| Formula | Space group | Method | Result |
|---|---|---|---|
| KAsO2 (potassium metaarsenite) | No. 57 | DFT-HSE06 | calculated band gap 5.1 eV |
| PbHClF2 | No. 11 | DFT-r2SCAN | Bader volume averaged over Pb sites 21.0 Å^3; Bader volume averaged over H sites 0.9 Å^3; Bader volume averaged over Cl sites 26.6 Å^3; Bader volume averaged over F sites 14.5 Å^3 |